At the PBEsol level, Sc on C's site in 4H-SiC (space group P63mc) (4H polytype, hexagonal (h) C site, charge +1, Sc relaxed off the site, like an interstitial beside a vacancy) (remark: from a small supercell, whose images affect the defect strongly) shows a Sc···C contact distance for the 3rd to 4th closest of the C atoms adjacent to Sc or to its site before relaxation of 2.43 Å, a k_stretch(Sc–C) for the 3rd–4th closest C to Sc among those adjacent to it or to its initial site of 2.4 eV/Å², an interatomic distance between Sc and the 4th through 5th closest of the silicon atoms adjacent to it or to its unrelaxed position of 2.44 Å, a k_stretch(Sc–Si) for the 4th–5th closest Si to Sc among those adjacent to it or to its initial site of 8.5 eV/Å², a distance r(Sc–Si) to the 6th nearest Si (counting atoms neighbouring Sc or its site before relaxation) of 3.06 Å and a Sc–Si stretching force constant for the 6th nearest Si among the neighbors of Sc and of its initial site of 0.0 eV/Å².